RuNiCu2Al4 (space group Amm2, orthorhombic), neutral ruthenium vacancy defect (VRu), supercell size: 32 atoms, reference: pure elements
functional: HSE06
remark: doubtful: it includes the strain energy of another functional's geometry
defect formation energy: 2.00 eV